Calculated properties

Task: estimate the r2SCAN result for a suspended (101)-oriented film, 0.75 nm in thickness, of CuAl2 (space group I4/mcm) (12 atomic layers thick, terminated on each side by Al 0.34 Å above the next Cu plane before relaxation, ordered top-side F adsorption at 4.3×10¹⁴ atoms/cm²).
Answer: z(F) − z(highest film atom) 1.36 Å and shortest F–Al adsorbate–substrate distance 1.70 Å

Task: estimate the r2SCAN result for a suspended (111)-oriented film, 1.19 nm in thickness, of Ag (space group Fm-3m) (slab of 5 atomic layers, ordered F adlayer (6.9 atoms/nm²) on the top surface).
Answer: z(F) − z(highest film atom) 1.43 Å and shortest F–Ag adsorbate–substrate distance 2.19 Å